Computed values

| Crystal | System | Method | Remark | C_Q(¹⁷O) [MHz] |
|---|---|---|---|---|
| amorphous InGaZnO4 | O atom (bonded to 1 In and 3 Zn; 3.18 Å from the defect) at interstitial H (charge +1; as a hydroxyl; nearest metals Ga at 2.5 Å, Zn at 2.5 Å, Zn at 2.7 Å, Ga at 2.8 Å and Ga at 3.0 Å) | LAK on r²SCAN geometries | such values missed their lab check; a learned potential made the glass; includes a lasting rearrangement of the glass | -1.23 |